We ran TPSSh on As substituting for In in zinc-blende InP (F-43m) (1 in 16) and found that its theoretical largest E_g near the Fermi energy is 0.964 eV and its theoretical energy separation between the highest filled and lowest empty states is 0.964 eV. When undoped InP (F-43m) is measured, the band gap is 1.34 eV (298 K).

We ran DFT (LDA) on 4H hexagonal elemental silver and found that its DOS near E_F (about ±0.4 eV) is 0.282 states/eV per atom.